DFT results

According to HSE06, one N atom replacing one O atom in a-InGaZnO$_4$ at a reduced density of 4.75 g/cm³ (first shell of the O site before the defect is introduced: Ga at 1.83 Å, In at 2.10 and 2.21 Å) (remark: a learned potential made the glass; not checked against measurements, and a related check on crystals missed; a single hole may be bound too weakly; one site in one model) has a defect correlation energy U_eff of 1.17 eV.